Ce2N2Se [P-3m1, trigonal], (0001) biaxial strain, ε = -3%; HSE06; wavenumber of the lowest-lying optical phonon at the Brillouin zone centre (negative if imaginary): 120.2 1/cm